Calculated properties

Crystal & Case & Functional & Remark & Isotropic hyperfine parameter a(⁶⁹Ga) [MHz] & Anisotropic part (A∥ − a$_{iso}$)/2 of the ⁶⁹Ga hyperfine interaction [MHz] \\
\hline
gallium nitride & Ca–Li defect pair (Ca$_\text{Ga}$–Li$_\text{i}$), charge +1, spin 1/2, about Cs symmetry, nucleus: Ga with 4 N at 1.93 to 1.95 Å, 3.27 Å from the atom with the most spin & PBEsol on HSE06 geometries & the isotropic part lacks core polarization & -14.8 & 0.54 \\